| compound | symmetry | theory | result |
|---|---|---|---|
| Ca₃Pd₂Au₄ | C2/m | DFT-r2SCAN | interband ε2 (3 eV) 6.7; interband ε2 (5 eV) 4.6 |
| Mg6AuAl2 | P-62m | DFT-r2SCAN | interband ε2 (0.5 eV) 135; interband ε2 (0.75 eV) 73; interband ε2 (1 eV) 55; interband ε2 (1.25 eV) 52; interband ε2 (1.5 eV) 52; interband ε2 (2 eV) 23 |
| SrLaSe2 | R-3m | r2SCAN+rVV10 | interband ε2 (3 eV) 0.66; interband ε2 (5 eV) 6.8 |
| LiAcSi | P6₃/mmc | DFT-r2SCAN | interband ε2 (3 eV) 9.8; interband ε2 (5 eV) 6.7 |